Simulation summary

Q: What does DFT (r2SCAN) give for an O atom (bonded to 3 In and 1 Zn; 3.98 Å from the defect) at interstitial H (charge -1; as H on metal; nearest metals In at 1.9 Å, In at 2.0 Å, Ga at 2.7 Å, Ga at 2.8 Å and Zn at 3.0 Å) in a-InGaZnO₄ (cooling rate 3 K/ps) (remark: such values missed their lab check; a learned potential made the glass; usually not the lowest form at this charge)?
A: The oxygen-17 quadrupolar coupling C_Q is -2.64 MHz and the electric field gradient asymmetry parameter is 0.85.